- CoPtCu10 in C2/m: EAM (force field) modulus of rigidity (Hill average) 57.00 GPa, polycrystalline Young's modulus (Hill) 148.5 GPa, highest Gamma-point phonon wavenumber of the calculated cell 289.6 1/cm, ΔH_mix relative to PtCu₅ (Cmmm) and CoCu₅ (Cmmm) 5.863 meV per atom, VRH Poisson's ratio 0.303, longitudinal acoustic velocity (polycrystalline average) 4.364 km/s
- CaThI₂Br₄ in #5: HSE06+D3(BJ) modulus of rigidity (Hill average) 10.30 GPa, polycrystalline Young's modulus (Hill) 25.90 GPa, highest Gamma-point phonon wavenumber of the calculated cell 215.3 1/cm, ΔH_mix relative to CaThI₆ (C2/m) and CaThBr₆ (C2/m) -1.155 meV per atom, VRH Poisson's ratio 0.257
- SrCa5O6 in C2/m: MACE-MPA-0+D3(BJ) (machine-learned potential) modulus of rigidity (Hill average) 76.64 GPa, polycrystalline Young's modulus (Hill) 186.6 GPa, VRH Poisson's ratio 0.217, longitudinal acoustic velocity (polycrystalline average) 7.551 km/s, transverse elastic wave velocity in the polycrystal 4.540 km/s, elastic Debye temperature θD 616.0 K
- PtSeSO₈ in #8: rVV10 (remark: doubtful: it relaxed to a cell whose proportions differ from the given one's by over 8%) modulus of rigidity (Hill average) 10.23 GPa, polycrystalline Young's modulus (Hill) 26.41 GPa, highest Gamma-point phonon wavenumber of the calculated cell 1252 1/cm, ΔH_mix relative to PtS₂O₈ (C2/m) and PtSe₂O₈ (C2/m) 2.840 meV per atom, VRH Poisson's ratio 0.291
- TiCuGaAl in Pmmm: PET-MAD-S 1.6 (machine-learned potential) modulus of rigidity (Hill average) 60.96 GPa, polycrystalline Young's modulus (Hill) 153.4 GPa, VRH Poisson's ratio 0.258, longitudinal acoustic velocity (polycrystalline average) 5.540 km/s, transverse elastic wave velocity in the polycrystal 3.164 km/s, elastic Debye temperature θD 432.4 K
- InGaAlP₃ in #20: PET-OMAD-S+D3(BJ) (machine-learned potential) modulus of rigidity (Hill average) 36.82 GPa, polycrystalline Young's modulus (Hill) 95.75 GPa, VRH Poisson's ratio 0.300, Vickers hardness (empirical model) 5.559 GPa, longitudinal acoustic velocity (polycrystalline average) 5.704 km/s, transverse elastic wave velocity in the polycrystal 3.047 km/s
- MgMn₂O₃ in #71: MACE-MPA-0 (machine-learned potential) (remark: not the ground state) modulus of rigidity (Hill average) 68.21 GPa, polycrystalline Young's modulus (Hill) 178.4 GPa, highest Gamma-point phonon wavenumber of the calculated cell 409.0 1/cm, VRH Poisson's ratio 0.308, longitudinal acoustic velocity (polycrystalline average) 7.368 km/s, transverse elastic wave velocity in the polycrystal 3.883 km/s
- ZrNi6P4 in P-6m2: SevenNet-l3i5 (machine-learned potential) modulus of rigidity (Hill average) 50.80 GPa, polycrystalline Young's modulus (Hill) 140.8 GPa, C11 290.7 GPa, C12 181.3 GPa, C13 163.4 GPa, C33 259.7 GPa
- TlGaSSe in #12: rVV10 modulus of rigidity (Hill average) 11.40 GPa, polycrystalline Young's modulus (Hill) 29.79 GPa, VRH Poisson's ratio 0.307
- Ga₂Se₂S in #8: PBEsol modulus of rigidity (Hill average) 14.62 GPa, polycrystalline Young's modulus (Hill) 35.90 GPa, highest Gamma-point phonon wavenumber of the calculated cell 362.7 1/cm, ΔH_mix relative to Ga₂S₃ (Cm) and Ga₂Se₃ (Cm) 6.754 meV per atom, VRH Poisson's ratio 0.227, longitudinal acoustic velocity (polycrystalline average) 3.112 km/s
- Ge3SiO8 in Cmmm: PET-OMAD-S (machine-learned potential) modulus of rigidity (Hill average) 140.3 GPa, polycrystalline Young's modulus (Hill) 351.4 GPa, VRH Poisson's ratio 0.253, longitudinal acoustic velocity (polycrystalline average) 8.589 km/s, transverse elastic wave velocity in the polycrystal 4.942 km/s, elastic Debye temperature θD 785.2 K
- BaSr₄N₂Se₂ in #12: MACE-MPA-0 (machine-learned potential) modulus of rigidity (Hill average) 20.97 GPa, polycrystalline Young's modulus (Hill) 54.11 GPa, VRH Poisson's ratio 0.290, longitudinal acoustic velocity (polycrystalline average) 4.011 km/s, transverse elastic wave velocity in the polycrystal 2.180 km/s, elastic Debye temperature θD 238.0 K
- Ti2WAl in P4/mmm: PET-OMAD-S (machine-learned potential) modulus of rigidity (Hill average) 58.98 GPa, polycrystalline Young's modulus (Hill) 154.9 GPa, C11 199.6 GPa, C12 127.9 GPa, C13 99.34 GPa, C33 194.6 GPa
- CaPd2P4 in I4/mmm: HSE06 modulus of rigidity (Hill average) 31.36 GPa, polycrystalline Young's modulus (Hill) 85.35 GPa, C11 200.3 GPa, C12 42.90 GPa, C13 64.10 GPa, C33 176.8 GPa
- Rb₂TeO₂F₄ in #12: PBEsol modulus of rigidity (Hill average) 9.95 GPa, polycrystalline Young's modulus (Hill) 26.03 GPa, VRH Poisson's ratio 0.308, longitudinal acoustic velocity (polycrystalline average) 2.857 km/s, transverse elastic wave velocity in the polycrystal 1.504 km/s, elastic Debye temperature θD 194.6 K
- NiGeO3 in R3c: rigid-ion Morse (force field) (remark: not the ground state) modulus of rigidity (Hill average) 124.7 GPa, polycrystalline Young's modulus (Hill) 318.3 GPa, C11 423.3 GPa, C12 157.7 GPa, C13 142.2 GPa, C33 401.7 GPa